Computed values

We ran DFT-r2SCAN on tetragonal LuNi2Si2 [No. 139] ((001) plane strained biaxially by -3%) and found that its computed band gap is 0.00 eV.
We ran HSE06@PBE on Zn3SSe2 [Cmc21] (-3% biaxial strain in the (100) plane) and found that its computed band gap is 2.77 eV.
When Pb2TiSnO6 [Fm-3m] is calculated with DFT-PBEsol, the computed band gap is 2.57 eV.
We ran DFT-r2SCAN on trigonal HfNb2CN2 [No. 156] ((11-20) plane strained biaxially by +2%) and found that its computed band gap is 0.00 eV.